Within r²SCAN + T-matrix and Boltzmann transport, a P-for-Ga substitution (PGa) in zinc-blende GaAs (space group F-43m, cubic) (electrically neutral, 1x10^20 defects/cc) (remark: this method missed its lab check) is found to have a mean inverse phonon lifetime at 0.5 THz from defect-induced force-constant changes alone of 0.98 ns⁻¹, a mean inverse phonon lifetime at 1 THz from defect-induced force-constant changes alone of 39 ns⁻¹, a mean inverse phonon lifetime at 1.5 THz from defect-induced force-constant changes alone of 290 ns⁻¹, a mean inverse phonon lifetime at 2 THz from defect-induced force-constant changes alone of 100 ns⁻¹, a mean inverse phonon lifetime at 3 THz from defect-induced force-constant changes alone of 43 ns⁻¹ and a mean inverse phonon lifetime at 4 THz from defect-induced force-constant changes alone of 31 ns⁻¹.
Within RPBE + dilute-defect thermodynamics, Si on V's site in VSi2 (space group P6222) (remark: not checked against measurements) is found to have an apparent defect formation energy at 300 °C, stoichiometric composition of 3.21 eV, an effective defect formation energy E_f,eff from the local Arrhenius slope of concentration at 300 °C, off-stoichiometric with 0.2 at.% excess Si of 0.33 eV and an effective defect formation energy E_f,eff from the local Arrhenius slope of concentration at 300 °C, off-stoichiometric with 0.2 at.% excess V of 5.12 eV.
A vacancy of Si in alpha-quartz SiO2 (space group P3221) (net spin 1 μB at charge -3 and 0 μB at charge -4, in a metastable form at charge -4) was studied in HISS (remark: an unsure charge correction; such values missed their lab check), where its Franck–Condon relaxation energy in charge state -4 after a vertical transition from charge state -3 equals 2.19 eV.
a perovskite SrTiO3 supercell of 4 formula units with 1 Sr replaced by La and another 1 by Li (most favorable arrangement found, cell and ions relaxed, space group Cm (No. 8), referred to pseudo-cubic axes a ≤ b ≤ c) was studied in DFT (LDA) (remark: not checked against measurements; omits the quantum motion that keeps real SrTiO3 non-polar; includes local shifts around the defects), where its mean polar displacement Δ_Ti along a equals 0.000 angstrom, its site-averaged Ti polar displacement δb equals 0.106 angstrom and its average polar shift of Ti in the c direction equals 0.115 angstrom.
Cd1 Pt2 Zn1 (space group P4/mmm, tetragonal) (at the r2SCAN equilibrium geometry) was studied in DFT-HSE06, where its areal ballistic conductance for transport normal to the (001) plane equals 0.752 ×10¹⁵ S/m², its areal ballistic conductance for transport normal to the (100) plane equals 0.613 ×10¹⁵ S/m², its areal ballistic conductance for transport normal to the (110) plane equals 0.547 ×10¹⁵ S/m², its areal ballistic conductance for transport normal to the (101) plane equals 0.603 ×10¹⁵ S/m² and its areal ballistic conductance for transport normal to the (111) plane equals 0.571 ×10¹⁵ S/m².
Within DD-r²SCAN + one-dimensional multiphonon theory with HSE06 coupling, Li on Ga's site next to interstitial H in wurtzite GaN (space group P63mc) (net spin 2 μB at charge +1 and 1 μB at charge 0) (remark: the carrier changes its orbital on the way; from an extrapolated curve; such values missed their lab check badly, and real capture can be far faster) is found to have a direct non-radiative multiphonon capture cross-section for holes at 300 K, defect initially in charge state 0 of 9.6e-15 cm².
Within HSE06 on r²SCAN geometries, a Zn atom (bonded to 4 O; 2.68 Å from the defect) at an O vacancy holding two H (charge +2; as one H on metal and a hydroxyl; the missing O was bonded to 2 In and 1 Zn; nearest metals In at 2.0 Å, Zn at 2.5 Å, Zn at 2.8 Å, Zn at 3.7 Å and Ga at 4.0 Å) in amorphous InGaZnO4 of low density (4.75 g/cm³) (remark: such values missed their lab check; a learned potential made the glass; includes a lasting rearrangement of the glass) is found to have a QCC C_Q for Zn-67 of 28.0 MHz.
Within DFT-r2SCAN, Ir on In's site in bixbyite In2O3 (space group Ia-3) (in its lowest form at each charge) (remark: not checked against measurements) is found to have a ΔV_rel (q = +1, EF = EV) of -5.0 Å^3 and a V_rel (q = +1, EF = CBM) of 0.4 Å^3.
polar orthorhombic ZrO2 (space group Pca2_1) with 6.25% of the cations replaced by Si and 6.25% by Ce (zero external stress, random alloy modelled by one Zr28Si2Ce2O64 SQS) was studied in r²SCAN+rVV10, where its ECN of Si equals 4.7, its mean bond length of silicon atoms equals 1.775 angstrom, its ECN of Zr equals 6.5, its mean bond length of zirconium atoms equals 2.138 angstrom, its ECN of Ce equals 6.5 and its mean bond length of cerium atoms equals 2.250 angstrom.
R3m-phase InGaZnO4 doped on the In site at W/(W + In) = 11.1 at.% (1.4×10²¹ W atoms/cm³) (non-SOC calculation, crystal with distinct Ga and Zn layers, ordered array of charge-neutral dopants, local symmetry Cs, undoped lattice constants from r2SCAN) was studied in TASK on r²SCAN geometries (remark: the same calculation in HSE06 missed its lab check; dopant states pin the Fermi level, so the carrier count is an estimate), where its increase in the optical gap ΔEg,opt (undoped host, rigid bands, equal electron density) equals 0.464 eV, its optical effective mass for the same electron doping modeled by a rigid Fermi-level shift in the undoped host equals 0.333 m0 and its bare plasma frequency ωp of the pristine host under rigid-band n-type doping to the same carrier density equals 0.979 eV.
Within DFT-r2SCAN, polar o-ZrO2 with 18.8% of the cations replaced by Sm and 4.69% of the O sites left vacant as compensation (zero stress, single Zr26Sm6O61 SQS, single domain, axis 1 ∥ long axis, axis 3 ∥ P (fluorite reference)) (remark: not checked against measurements; the polar phase is strongly distorted) is found to have an elastic tensor component C44 of 64 GPa, an elastic tensor component C55 of 54 GPa and an elastic tensor component C66 of 67 GPa.
Within rev-vdW-DF2, the reaction SiBrCl* → SiBr* + Cl* on Si-terminated TiSi(210) (axes b < c < a) is found to have a chlorine-silicon distance in the activated complex (bond being broken) of 2.92 angstrom, a magnitude of the imaginary vibrational wavenumber at the saddle point, slab kept rigid of 86 1/cm, a net charge on the adsorbate at the saddle point (Bader partitioning) of -0.82 e and a change in forward activation energy on including zero-point energy of -0.02 eV.
Within DFT-HSE06, a Ru-for-B substitution (RuB) in h-BN (space group P6_3/mmc, hexagonal) (chemical potentials referenced to the elemental phases) (remark: a hybrid suits this metal reservoir poorly; not checked against measurements) is found to have a defect formation energy at mid-gap of 7.40 eV, a favored charge state for the Fermi level at the gap center of 0.00 e, an energy of formation for net charge +1 with the electron chemical potential at the VBM of 5.48 eV, an energy of formation for net charge 0 with the electron chemical potential at the VBM of 7.40 eV, an energy of formation for net charge -1 with the electron chemical potential at the VBM of 10.78 eV and an energy of formation for net charge -2 with the electron chemical potential at the VBM of 15.96 eV.
Within RPBE//r²SCAN+rVV10, the reaction SiH3CH3(g) → SiH2CH3* + H* (dissociative adsorption) at the two atoms of the upper terrace's last dimer (bare Si and bare Si) on clean Si(001)-(2×1) with rebonded SB steps (surface supercell of 4.73 nm²) (remark: r2SCAN+rVV10 missed its lab check on barriers; a structure isn't fully relaxed; the steps were kept buckled, though a level form with spins is lower in some methods) is found to have an activation energy with respect to the adsorbed reactant of 0.25 eV and a maximum uphill energy along the reaction pathway, from any state to any later one of 0.28 eV.
The etch step (*Ge)(*GeH)(*Si)SiH + H(g) → (*Ge)(*Si)SiH2 + *GeH• (H• breaking the Si-Ge dimer bond, from the Si side) on Si0.5Ge0.5(100) 2×1 with a single H bonded to each dimer atom (starting geometry around one Si atom: bonds of 1.49 Å (Si-H), 2.36 Å (Si-Si), 2.40 and 2.45 Å (Si-Ge), in a cell of 1.22 nm²) was studied in r²SCAN+rVV10 (remark: one random arrangement of the alloy), where its ZPVE correction to ΔE_rxn (product relative to separated reactants) equals 0.18 eV.
acetic acid adsorbed on chlorinated monoclinic HfO2(-111), with 2.3 terminal Cl and 6.9 bridging Cl per nm² (0.76 intact molecules per nm²) was studied in r²SCAN+rVV10, where its adsorbate net charge from Bader analysis equals 0.03 e and its vacuum level shift ΔE_vac due to adsorption equals -0.76 eV.
N at the Σ9 (221)[1-10] symmetric tilt grain boundary in bcc Mo (interstitially segregated, 1.12 solute atoms per square nanometre) was studied in DFT-r2SCAN, where its smallest distance between an nitrogen atom and any molybdenum atom equals 2.02 angstrom, its Bader partial charge on the N solute equals -1.44 e and its change in grain boundary normal expansion with respect to the clean boundary equals 0.05 angstrom.
a shorted capacitor of polar (Pca21) Hf0.5Zr0.5O2 (001) between Mo(110) electrodes (8 cation planes thick, ordered alloy, bcc Mo strained to fit the film, abrupt single-domain model, polarization counted from cubic fluorite, with 1/2 O removed and 1/2 N added for each outermost cation at its top interface, polarized away from the top interface) was studied in r²SCAN+rVV10 (remark: the same calculation in HSE06 missed its lab check), where its φBn at the interface where P points from the electrode into the film equals 1.51 eV, its Φn (P pointing toward the interface) equals 1.43 eV, its hole injection barrier at the electrode from which the polarization points away equals 3.10 eV and its Schottky barrier for holes ΦBp (P toward the contact) equals 3.18 eV.
Carbon trapped by the nickel vacancy in Al1 Ni1 (space group Pm-3m, cubic) was studied in RPBE on rescaled r²SCAN geometries (remark: not checked against measurements), where its log₁₀(N_vac/N_host) for a trapped C fraction of 0.5 at T = 100 °C equals -5.9, its log₁₀(N_vac/N_host) for a trapped C fraction of 0.5 at T = 400 °C equals -3.5 and its log₁₀(N_vac/N_host) for a trapped C fraction of 0.5 at T = 800 °C equals -2.4.
The reaction O-[C3H9Si]* + HfCl4 → O-HfCl3* + [C3H9Si]Cl at a full inhibitor layer of (dimethylamino)trimethylsilane (bound by SiMe3(NMe2) + H* → SiC3H9* + C2H7N; 2.8 per nm²) on Cu2O(100) with 5.6 bridging OH per nm² (a model of copper's native oxide) (1.43 nm² cell, gas at 10 Pa) was studied in transition-state theory on rev-vdW-DF2//r²SCAN+rVV10 (remark: not checked against measurements; other bonds change too; with estimated vibrations), where its log10(net TOF / s⁻¹) at 150 °C, without competing reactions equals -25.9, its log10(net TOF / s⁻¹) at 250 °C, without competing reactions equals -21.2 and its log10(net TOF / s⁻¹) at 350 °C, without competing reactions equals -18.1.
Within ωB97M-V//PBE0-D3(BJ), the gas-phase reaction TaCl4(NEtMe) → TaCl4(NHMe) + C2H4 (remark: not checked against measurements) is found to have a ΔH‡ (298 K), one step of 262.2 kJ mol⁻¹, a one-step activation free energy at 298 K and 1 bar of 259 kJ mol⁻¹, a one-step activation free energy at 500 K and 1 bar of 257 kJ mol⁻¹ and a one-step activation free energy at 700 K and 1 bar of 254 kJ mol⁻¹.
Within optB88-vdW//rev-vdW-DF2, the C2H2 adsorbate on the Al/Sc-terminated Al3Sc(111) facet (remark: the same calculation in rev-vdW-DF2 missed its lab check on binding energies) is found to have a G_ads (harmonic), 10 Pa, 200 °C of -1.12 eV, a G_ads (harmonic), 10 Pa, 300 °C of -0.87 eV and a G_ads (harmonic), 10 Pa, 400 °C of -0.61 eV.
the gas-phase reaction RuO4 + Si(OOH)(OSiH3)3 → RuO3(OOSi(OSiH3)3)(OH) (second reactant: a molecular model of a hydroperoxide; surface modeled: silica) was studied in ωB97M-V//ωB97X-D3(BJ), where its Eckart-barrier tunneling enhancement factor at the highest saddle point at 100 °C equals 1.9, its Eckart-barrier tunneling enhancement factor at the highest saddle point at 200 °C equals 1.5, its Eckart-barrier tunneling enhancement factor at the highest saddle point at 300 °C equals 1.3 and its Eckart-barrier tunneling enhancement factor at the highest saddle point at 400 °C equals 1.2.
F on O's site in amorphous In-Ga-Zn oxide (In:Ga:Zn = 1:3:2) was studied in DFT-r2SCAN (remark: a learned potential made the glass; not checked against measurements), where its intersite standard deviation of the energy change on filling the oxygen vacancy (per ½F2 consumed, vacant site charge 0, filled site charge +1, εF at the CBM) equals 0.30 eV and its intersite standard deviation of the energy change on filling the oxygen vacancy (per ½F2 consumed, vacant site charge +2, filled site charge +1, εF at the CBM) equals 0.64 eV.